Computed values

[r²SCAN] lithium silver antimonide (Li3Ag2Sb) [P-62m]: total magnetic moment per atom = 0.00 μB/atom
[r²SCAN+rVV10] Na2Sn3Br8 [P-4m2]: total magnetic moment per atom = 0.00 μB/atom